Calculated properties

| crystal | theory | remark | log10 of the rate constant of the forward reaction in s⁻¹ at 200 °C | log10 of the rate constant of the forward reaction in s⁻¹ at 300 °C | log10 of the rate constant of the forward reaction in s⁻¹ at 400 °C | log10 kb (s⁻¹ per site, unit coverages) at 300 °C |
|---|---|---|---|---|---|---|
| elementary step SiC* -> C* + Si* on the Ru(10-15) surface | harmonic transition-state theory on rev-vdW-DF2 | this method missed its lab check on barriers | 11.3 | 11.6 | 11.7 | 3.2 |